Computed values

With r²SCAN+rVV10, we obtain for Na2TmSbSe4 [P2/m] a first-neighbor distance r(Tm–Se) of 2.83 Å, a first-neighbor distance r(Sb–Se) of 2.86 Å and a first-neighbor distance r(Na–Se) of 2.97 Å.
Calculations on TcK2I2Cl4 [C2/m] with r²SCAN+rVV10 yield a Bader partial charge averaged over K sites of 0.87 e, a Bader partial charge averaged over Tc sites of 1.49 e, a Bader partial charge averaged over I sites of -0.41 e and a Bader partial charge averaged over Cl sites of -0.61 e.
Calculations on SnAl7Ba2 [P-4m2] with r2SCAN meta-GGA yield a 5p orbital population per Sn atom (occupied states) of 2.8 and an occupied Sn 5p band center relative to the Fermi level of -3.53 eV.
With r2SCAN meta-GGA, we obtain for Pd4PtZn3 [Pmmm] a Fermi-level DOS including spin-orbit effects of 0.33 per eV per atom.